DFT results

Formula, Space group, System, Theory, Remark, Result
RhSi, Pnma, "Ga diffusion via vacancies, at a Si lattice site with a paired Si vacancy, cell axes ordered b < a < c, rich limits bounded by the pure elements or by spontaneously forming vacancies, no competing compounds included", r2SCAN, this method missed its lab check; diffusion in real samples may be far faster, "E_a for diffusion, equilibrium c_v, Rh-rich 2.18 eV; E_a for diffusion, equilibrium c_v, Si-rich 3.87 eV"
"gallium zinc oxide (amorphous, 1 Ga per 1 Zn)", -, "O atom (bonded to 2 Ga and 2 Zn at 1.84 to 2.20 Å), quenched structure 7, no defects", LAK on r²SCAN geometries, "such values missed their lab check; a learned potential made the glass; the sign means little, as η is near 1", oxygen-17 quadrupolar coupling C_Q 2.71 MHz
Ir, Fm-3m, "adsorbed atomic O on the (111) surface, unreconstructed, with the B step (close-packed, with a triangular microfacet), on the vicinal (332) surface with terraces 12.5 Å wide, one O per 8.1 Å of step", RPBE on rescaled PBEsol geometries, the same calculation in r2SCAN+rVV10 missed its lab check, "step binding energy (most stable step site vs. most stable terrace site, positive if the step is favored) 0.71 eV; change in step energy per unit length on moving O from the terrace to the step -86 meV/Å; dilute-limit Boltzmann estimate of log10(best step site occupancy/best terrace site occupancy) at 25 °C 12.1; dilute-limit Boltzmann estimate of log10(best step site occupancy/best terrace site occupancy) at 200 °C 7.6; dilute-limit Boltzmann estimate of log10(best step site occupancy/best terrace site occupancy) at 400 °C 5.3"
o-HfO2, Pca2_1, "O_{i}, spin state with total moment 0 μB for defect charge 0 and 1 μB for defect charge -1", r²SCAN + one-dimensional multiphonon theory with HSE06 coupling, "a lower electronic state was found; one charge is never the lowest (negative U); from an extrapolated curve; such values missed their lab check badly, and real capture can be far faster", "direct multiphonon electron capture cross-section at 300 K, charge state 0 8.1e-16 cm²"
Al(CH3)3Br adsorbed on Al-terminated Al3Ta(110) precovered with 8.6 C per nm², -, 1.4 nm² cell, rev-vdW-DF2, the surface itself rearranges; the layer rearranges into a lower form than its reference; may include a further rebuilding of the surface, minimum bond length from adsorbed-species bromine to surface aluminum 2.56 Å; minimum bond length from adsorbed-species carbon to surface aluminum 2.04 Å; d(Al–Br) in the adsorbate 2.49 Å; longest Al–C bond in the adsorbed species 2.26 Å
cubic Y2O3, Ia-3, "W migration by the interstitial mechanism, path: the lowest for long-range travel, charge +2", PBEsol, the supercell may bias an open shell's anisotropy; not checked against measurements, "lowest principal value of the elastic dipole difference, saddle point minus orientation-averaged ground state (positive = expansive) -6.6 eV; ΔP_2 (ΔP_1 ≤ ΔP_2 ≤ ΔP_3), principal values of the saddle-point elastic dipole minus the orientation-averaged ground-state dipole, positive = expansive 8.7 eV; highest principal value of the activation elastic dipole tensor (saddle point minus orientation-averaged ground state, positive for expansion) 12.6 eV"
4H-SiC, -, "Ti_{Si}-Be_{Si} pair, at the h site of Si and the k site of Si, spin moment 2 μB in charge state 0 and 1 μB in charge state -1", DD-r²SCAN, "the spin is unsure; the carrier changes its orbital on the way; from an extrapolated curve; such barriers missed their lab check, and real ones can be far lower", "classical electron capture barrier at charge 0 from the configuration coordinate diagram 2.04 eV; classical hole-capture energy barrier from the crossing of the configuration-coordinate curves, initial charge -1 0.05 eV"
triethylaluminium adsorbed on bare palladium (111), -, "intact molecule, surface coverage 0.95 nm^-2", r²SCAN+rVV10, "partly dissociated, with a bond stretched by over 18%; at best metastable, as a reacted form is lower in r2SCAN+rVV10", "min. d(Al–Pd), adsorbate Al to surface Pd 2.36 Å; min. d(C–Pd), adsorbate C to surface Pd 2.12 Å; largest change in Al-C bond length on adsorption 0.486 Å; largest C-C bond length change upon adsorption -0.016 Å; largest change in C-H bond length on adsorption 0.011 Å"